Computed values

crystal  symmetry  case  method  remark  result  lab value
BiSbTe3  R3m, rhombohedral  two-dimensional (2D) nanosheet, 1-layer  r²SCAN+rVV10  doubtful  electron affinity 4.24 eV  -
NbWMoSi6  Fmm2  -  DFT (PBEsol)  -  lowest optical phonon at the zone centre (negative if imaginary) 144.0 cm⁻¹  -
indium(III) nitride  -  (11-20) face, t_film = 5.4 Å  PW91  -  ionization energy 5.26 eV  -
Mg  Fm-3m  (311) surface, 6.8 Å film  PBEsol+D3(BJ)  -  work function 3.54 eV  Mg (P63/mmc): work function = 3.7 eV (photoelectric)
GeSi3  P3m1, trigonal  (11-20) face, 3.8 Å slab, dangling bonds saturated with H  DFT (PBEsol)  -  ionization energy 5.58 eV  -
Ga2PSb  R3m  (11-20) surface, 4.0 Å film  DFT (PBEsol)  -  calculated band gap 1.56 eV  -
β-gallium(II) selenide  P63/mmc, hexagonal  two-dimensional (2D) nanosheet, 2L  DFT-LDA  -  cleavage energy 0.17 J/m²  -
Ti2GeSi3  C2221  (110) surface, 6.0 Å film  DFT (PBE)  doubtful: it includes the strain energy of another functional's geometry  surface energy 1.64 J/m²  -
TaMoSe3Te  P3m1  Sb substituting for Te, 1 in 4  PET-OMat-S (machine-learned potential)  doubtful: it includes the strain energy of another functional's geometry  substitution energy 1.08 eV  -
ZnTi4As4Se  I4/mmm, tetragonal  (001) face, t_film = 10.1 Å  DFT (PBEsol)  -  work function 4.34 eV  -
Sb  -  (0001) film, about 11 Å thick  DFT (PBEsol)  -  lattice constant a 4.327 Å; mean distance to the nearest neighbour 2.916 Å; height between the outermost atoms 8.881 Å  -
CoAgSb2  P-3m1, trigonal  -  DFT-LDA  -  volume 19.0 Å³ per atom  -
Al3N2P  P3m1  neutral N vacancy (site 1 of 4), 36-atom cell  DFT (r2SCAN)  -  mean outward shift of the defect site's first shell of neighbours 0.023 Å; largest shift of a host atom 0.186 Å  -
ZrTiSi2  Pmn21  (100) surface, 7.4 Å film  DFT (PBEsol)  -  surface energy 2.08 J/m²  -
In2AlP3  P-3m1  -  DFT (PBE)  -  lattice constant a 3.810 Å; lattice constant c 9.333 Å  -
La3VO6  P-62m, hexagonal  -  DFT (r2SCAN)  -  magnetic moment 0.20 μB per atom  -
Sr3SnHfTiO9  Amm2, orthorhombic  -  DFT (r2SCAN)  -  hole mass (harmonic mean over directions) 1.287 m_e  -
CoAl3  P4/mmm, tetragonal  -  DFT (PBEsol)  -  volume 13.9 Å³ per atom  -
PdPt3Ge4  Pm  -  DFT (PBE)  -  density of states within about 0.4 eV of the Fermi level 0.272 states/eV per atom  -
LiO4I  I41/a, tetragonal  two-dimensional (2D) nanosheet, 3L  PBE0@PBE  -  calculated band gap 4.78 eV  -
KH2N  P42/ncm, tetragonal  -  PET-OMat-S+D3(BJ) (machine-learned potential)  -  formation energy -0.47 eV per atom  KH2N (P21/m): formation enthalpy = -28.3 kcal/mol (298 K)
HfTiGe2Te8  Cm, monoclinic  two-dimensional (2D) nanosheet, 1-layer  optB88-vdW  doubtful: it includes the strain energy of another functional's geometry  formation energy -0.32 eV per atom  -
In2TeSe  Cm, monoclinic  two-dimensional (2D) nanosheet, 2L  r²SCAN+rVV10  -  electron affinity 4.24 eV  -
LaScSi2O7  C2, monoclinic  neutral vacancy on the Si sublattice, 33-atom cell, chemical potentials of the pure elements  DFT (PBEsol)  doubtful: it includes the strain energy of another functional's geometry  formation energy 12.39 eV  -